Simulation summary

compound  space group  case  method  remark  result
tetragonal SnPd4Sr2Sb3  P-4m2, No. 115  neutral antimony vacancy (VSb) (4-fold site), 30-atom cell  r²SCAN  -  density of states within about 0.4 eV of the Fermi level 0.484 states/eV per atom
Ti2GaC MAX phase  P63/mmc  Cu substituting for Ga, 12.5% Cu  HSE06  -  density of states within about 0.4 eV of the Fermi level 0.333 states/eV per atom
trigonal Al2NbTi5C4  P3m1, No. 156  neutral carbon vacancy (VC) (site 4 of 4), 48-atom cell  HSEsol  -  density of states within about 0.4 eV of the Fermi level 0.272 states/eV per atom
cubic InNb15  Pm-3m, No. 221  -  HSE06  -  density of states within about 0.4 eV of the Fermi level 0.882 states/eV per atom
hexagonal RuMgO3  P6_322, No. 182  -  HSE06  -  density of states within about 0.4 eV of the Fermi level 0.418 states/eV per atom; highest zone-centre vibration of the computed cell 693.4 cm⁻¹
tetragonal Zn3Cu2Nb  P4/mmm, No. 123  tin dopant on a zinc site (SnZn) (14-fold site), 1 in 12  r2SCAN+SOC  -  density of states within about 0.4 eV of the Fermi level 0.325 states/eV per atom
triclinic Sn2GeTe4  P-1, No. 2  bismuth dopant on a tin site (BiSn), 1 in 10  r²SCAN  -  density of states within about 0.4 eV of the Fermi level 0.356 states/eV per atom
orthorhombic Ga4NAs3  Amm2, No. 38  silicon dopant on a gallium site (SiGa) (next to 2 N), 1 in 16  PBEsol  -  density of states within about 0.4 eV of the Fermi level 0.117 states/eV per atom
In5GaTe4Se2  P3m1  -  HISS  -  density of states within about 0.4 eV of the Fermi level 0.355 states/eV per atom
Sc2AgAl2  P4/mbm  Au substituting for Ag, 1 in 6  MS0  -  density of states within about 0.4 eV of the Fermi level 0.622 states/eV per atom
orthorhombic Mo6NbTi  Amm2, No. 38  neutral titanium-on-molybdenum antisite defect (TiMo) (site 1 of 4), 32-atom cell  HISS  -  density of states within about 0.4 eV of the Fermi level 0.621 states/eV per atom
orthorhombic BiNi2ZrSc4  Fmmm, No. 69  antimony dopant on a bismuth site (SbBi), 1 in 4  PBEsol  -  density of states within about 0.4 eV of the Fermi level 1.102 states/eV per atom
cubic Zn7Pt  Fm-3m, No. 225  -  PBEsol  -  density of states within about 0.4 eV of the Fermi level 0.243 states/eV per atom
cubic Sn4Ir4Ca3  I-43m, No. 217  -  optB88-vdW  -  density of states within about 0.4 eV of the Fermi level 0.462 states/eV per atom
alpha-FeSO4  Cmcm  neutral O vacancy (2-fold site), 36-atom cell  PBEsol  doubtful: the cell isn't fully relaxed  density of states within about 0.4 eV of the Fermi level 0.428 states/eV per atom; spin polarisation near the Fermi level -100 %; net spin moment of the cell 24 μB; largest spin moment on one atom 3.509 μB
Mg9LaGa3  P-1  Ag substituting for Mg (12-fold site), 1 in 18  LDA  -  density of states within about 0.4 eV of the Fermi level 0.358 states/eV per atom